DFT results

HfV<sub>8</sub>W<sub>3</sub> in P3m1, Hf<sub>V</sub><sup>0</sup> center (site 1 of 4), supercell size: 36 atoms / r2SCAN+rVV10 / density of states within about 0.4 eV of the Fermi level 0.662 states/eV per atom
CuAl<sub>3</sub> in R-3m / r2SCAN meta-GGA / density of states within about 0.4 eV of the Fermi level 0.361 states/eV per atom
CoMoAs<sub>2</sub>(10-10) surface in P6<sub>3</sub>/mmc, 5.9 Å thin film / HSE06 hybrid DFT / work function 4.89 eV
PtSeTe in P-3m1, Bi substituting for Te, 12.5% Bi / DFT-LDA / density of states within about 0.4 eV of the Fermi level 0.338 states/eV per atom
hcp cobalt metal in P6<sub>3</sub>/mmc / r2SCAN meta-GGA (remark: doubtful) / mean Fermi velocity 3.618 10⁵ m/s
Cu2O3 in Cmmm, neutral Cu vacancy (site 1 of 3), 30-atom cell / r2SCAN meta-GGA / mean outward shift of the defect site's first shell of neighbours 0.144 Å / largest shift of a host atom 0.156 Å
YCo2In in Pmma, (001) surface, 14.1 Å film / r2SCAN meta-GGA (remark: doubtful) / surface energy 0.87 J/m²
SrIn<sub>2</sub>I<sub>4</sub>(0 0 1) surface in C2/m, 16.4 Å thin film / DFT (PBEsol) / electron affinity 3.01 eV
Au<sub>3</sub>Cu<sub>7</sub>Ga<sub>4</sub> in P-1, Au<sub>Ga</sub><sup>0</sup> center (next to 4 Au and 6 Cu), supercell size: 28 atoms / SG4 / density of states within about 0.4 eV of the Fermi level 0.299 states/eV per atom
Heusler-type trimanganese silicide, Ir<sub>Mn</sub> center (next to 8 Mn), 16.7% Ir doping / BEEF-vdW / density of states within about 0.4 eV of the Fermi level 0.853 states/eV per atom / spin polarisation near the Fermi level -5.62 % / net spin moment of the cell 7.952 μB / largest spin moment on one atom 1.853 μB
ilmenite-type zinc tin trioxide(11-20) surface in R-3, 8.0 Å thin film / DFT-LDA / electron affinity 5.96 eV
CaIrP in P2<sub>1</sub>3 / PET-MAD-S 1.6 (machine-learned potential) / lowest optical phonon at the zone centre (negative if imaginary) 71.50 cm⁻¹
IrIn<sub>8</sub>O<sub>8</sub> in I4/mmm / r2SCAN meta-GGA / density of states within about 0.4 eV of the Fermi level 0.263 states/eV per atom / spin polarisation near the Fermi level -25.96 % / largest spin moment on one atom 0.047 μB
TaWAu in P4/nmm / EAM (force field) (remark: doubtful: it relaxed to a cell whose proportions differ from the given one's by over 8%) / elastic constant C44 82.34 GPa / Poisson's ratio (Hill average) 0.345 / longitudinal speed of sound in a polycrystal 3.883 km/s / transverse speed of sound in a polycrystal 1.889 km/s / elastic Debye temperature 244.2 K
TaNbP2 in C2, Hf substituting for Ta (site 2 of 2), 1 in 9 / WC (remark: doubtful: it includes the strain energy of another functional's geometry) / substitution energy -0.34 eV
ZrCu<sub>2</sub>Si<sub>2</sub>(1 0 0) surface in I4/mmm, 9.3 Å thin film / r2SCAN meta-GGA / work function 4.73 eV